optB86b-vdW on r2SCAN geometries run on Ni3Si (Pm-3m), Sc migration by the vacancy mechanism, starting from Sc on Ni's site and a vacancy of Ni, whose lowest pair has Sc moved to Si's site (remark: the same calculation in r2SCAN missed its lab check; an upper bound) finished: diffusion activation energy at constant vacancy concentration = 0.72 eV
harmonic transition-state theory on optB88-vdW//rev-vdW-DF2 run on dissociation of adsorbed HCHO into adsorbed CH2 and O on Cl-precovered Mo(110) (8.9 Cl atoms per nm²), supercell area of 1.12 nm² (remark: the same calculation in rev-vdW-DF2 missed its lab check on clean surfaces' barriers; the layer rearranges into a higher form than its reference, and a lower one may exist; any barrier to entering the layer is left out) finished: log10 of the reactive sticking probability at 300 °C, assuming no blocking by the layer = -4.0
ωB97M-V/C-PCM//B3LYP-D4 run on the aqueous cleavage of the Si-Si bond of SiH(NH2)2-SiH3 (a cluster model of silicon-rich nitride) by F⁻, 3 further explicit waters, etchant at 1 mol/L, associative path (remark: this method missed its lab check; the change with temperature is unreliable) finished: log10 of the reaction rate per bond in 1/s from the Eyring equation at 80 °C with 1 M etchant = 3.6
ωB97M-V/C-PCM//B3LYP-D4 run on Ge wet-etch step modeled by Ge-Ge cleavage of the Ge(GeH3)(OH)2-GeH3 cluster with F⁻(aq), 1 extra explicit H2O, etchant concentration 1 mol/L, stepwise via adduct (remark: this method missed its lab check; the change with temperature is unreliable; with so few waters the barrier may be far off; ωB97M-V's barriers for Ge and SiGe are far above those from measured etch rates) finished: log10 of the reaction rate per bond in 1/s from the Eyring equation at 80 °C with 1 M etchant = 1.4
DFT-r2SCAN run on amorphous InGaZnO4 of low density (5.24 g/cm³), O atom (bonded to 2 In and 2 Zn; 3.98 Å from the defect) at an O vacancy with one H 3.1 Å away (charge -1; as H on metal; the missing O was bonded to 1 In, 2 Ga and 1 Zn; the metals nearest to the vacant site are Zn at 1.6 Å, In at 2.0 Å, Ga at 2.3 Å, In at 3.2 Å and Ga at 3.4 Å) (remark: such values missed their lab check; a learned potential made the glass; it may ionize in a larger cell; metals trap two of the electrons, and in HSE06 such forms are almost never as stable as charge +1) finished: ¹⁷O quadrupolar coupling constant C_Q = 3.16 MHz, quadrupolar asymmetry parameter η_Q = 0.81
optB88-vdW//rev-vdW-DF2 run on Al(CH3)3* → Al(CH3)2* + CH3* over NiAl(110) terminated by Al and Ni, CH2CHCH2 precoverage 3.2 nm⁻², supercell area of 0.94 nm² (remark: this method puts whole depositions too far uphill) finished: energy of reaction with all species adsorbed separately = -0.16 eV
ωB97M-V/C-PCM//B3LYP-D4 run on Si–Ge bond cleavage in SiH(GeH3)(OH)-GeH3 (a cluster model of SiGe) by HF together with H3O⁺ in aqueous solution, associative mechanism, 3 additional explicit waters, preformed etchant complex at 1 mol/L (remark: this method missed its lab check; the change with temperature is unreliable; ωB97M-V's barriers for Ge and SiGe are far above those from measured etch rates) finished: base-10 logarithm of the per-bond Eyring rate in s⁻¹ at 80 °C and a pre-associated etchant concentration of 1 mol L⁻¹ = -6.0
DD-PBE0 on HSE06 geometries run on hexagonal lanthana (No. 164), Ge–N complex (Ge_{La}–N_{O}), charge +3, spin 1/2, on the O site with 4 La at a mean 2.39 Å, about C1 symmetry, nucleus: La with 7 O at 2.30 to 2.82 Å, 3.64 Å from the atom with the most spin finished: net unpaired spin inside the atomic Voronoi polyhedron = 0.004 electrons
r2SCAN ΔSCF on r2SCAN+rVV10 geometries run on pristine palladium (111) substrate, N atom (bonded to 2 C and Si, and to Pd of the surface; one of 2 alike) of intact adsorbed SiMe2(NMe2)2, at a coverage of 0.95/nm² (remark: its lab check passed, but had no case like this) finished: N 1s core-level binding energy (CLBE, Fermi-level reference, aligned to one measured peak) = 399.13 eV
r2SCAN+rVV10 run on trivalent silicon center bonded to one Si and two O atoms near the interface in SiO2-covered Si0.75Ge0.25(110) strained to match Si, 1.4 Å into the amorphous SiO2 from interface 1, total charge 0, reaction: Si• + NH3 → Si-NH2 + H (remark: one path at one site in one model; the bonds that change differ from those named; the released atom ends up bonded, not free; only one step of a longer route, starting from an intermediate; not checked against measurements) finished: E_TS − E(DB⁰) − E(NH3, gas) = 0.07 eV
HSE06 band edges on the r2SCAN+rVV10 line-up run on a shorted capacitor of polar (Pca21) Hf0.5Zr0.5O2 (001) between Mo(110) electrodes, 8 cation planes thick, ordered alloy, bcc Mo strained to fit the film, abrupt single-domain model, polarization counted from cubic fluorite, with Zr in place of all the outermost cations at its top interface, polarized toward the top interface (remark: this method missed its lab check) finished: electron Schottky barrier height with polarization pointing away from the interface = 2.09 eV, n-type Schottky barrier with polarisation pointing towards the interface = 2.59 eV, E_F − E_V at the interface that the polarisation points away from = 3.69 eV, depth of the valence-band maximum below the electrode Fermi level (P toward the interface) = 3.19 eV
DFT (LDA) run on polar orthorhombic (Pca21) HfO2 with La on 6.25% of the cation sites and W on 3.12% of the cation sites, zero stress, single Hf29La2WO64 SQS, single domain, axis 1 ∥ long axis, axis 3 ∥ P (fluorite reference) (remark: not checked against measurements) finished: piezoelectric strain constant d33 = -3.1 pm/V, piezoelectric strain constant d31 = -2.3 pm/V, piezoelectric strain constant d32 = -1.5 pm/V, piezoelectric strain constant d15 = -1.8 pm/V, piezoelectric strain constant d24 = 8.1 pm/V, piezoelectric strain coefficient d33,f of a laterally clamped film, along c = -4.44 pm/V
RPBE//rev-vdW-DF2 run on reaction Ni(iPr-dad)2* → Ni(iPr-dad)* + iPr-dad* on Al-terminated Ni2Al3(10-11), iPr-dad: 1,4-diisopropyl-1,4-diazabutadiene (remark: this method puts whole depositions too far uphill; the surface itself rearranges) finished: energy of reaction with all species adsorbed separately = -4.11 eV
rev-vdW-DF2 on r2SCAN+rVV10 geometries run on organosilicate glass (SiCOH) with one methyl group to each Si (modelled as Si22C22O33H66), reaction Si-CH3 + HBr → Si-Br + CH4 of one molecule with one Si-CH3 bond, at one 1.85 Å bond picked for a low product, with the attacked Si bonded to 2 O and 2 C, and the leaving C to 3 H and 1 Si at angles of 111°, 111° and 112° to the bond (remark: the same calculation in r2SCAN+rVV10 missed its lab check on reaction energies; the glass is a bond-switching model) finished: reaction energy (relative to the gas-phase molecule and pristine glass, by-product in the gas phase, negative if exothermic) = -1.15 eV
DFT-HSE06 run on monoclinic zirconium dioxide, Sr–vacancy complex (Sr_{Zr}–v_{O}), charge -1, spin 1/2, on the O site with 3 Zr at a mean 2.09 Å, about C1 symmetry, nucleus: Zr with 6 O at 2.00 to 2.28 Å, 3.59 Å from the atom with the most spin finished: net unpaired spin inside the atomic Voronoi polyhedron = 0.234 electrons, PAW-sphere s spin population of the atom = 0.023 electrons, p-projected spin magnetization within the atom's PAW sphere = 0.007 electrons, d-projected spin magnetization within the atom's PAW sphere = 0.096 electrons, f-projected spin magnetization within the atom's PAW sphere = 0.001 electrons
DFT-r2SCAN run on Si vacancy with added 2 H near the interface of HfO2/SiO2 on Si0.75Ge0.25(001) strained to Si, 3.1 Å deep in Si0.75Ge0.25, from interface 1 at its top (001) face bordering SiO2 (remark: one site in one model; the defect moves or rebonds away from this site; not checked against measurements) finished: binding energy (positive if bound) relative to 2 separate atoms of interstitial H 6.6 Å into the Si0.75Ge0.25 (Fermi level at mid-gap of Si0.75Ge0.25) = 4.59 eV, binding energy (positive if bound) relative to 2 separate atoms of interstitial H 6.6 Å into the Si0.75Ge0.25 (Fermi level at the CBM of Si0.75Ge0.25) = 3.51 eV